DFT results

rev-vdW-DF2 gives the transfer of one phosphorus atom from adsorbed MoP(PF3)2 to the Mo/N-terminated β-Mo2N(001) surface to leave adsorbed Mo(PF3)2 (remark: the saddle has no imaginary mode on a rigid slab) a Mo-P bond length in the transition state (breaking bond) of 2.79 angstrom, a q_Bader(ads) at the TS of -1.21 e and a zero-point energy correction to the forward activation energy of -0.02 eV.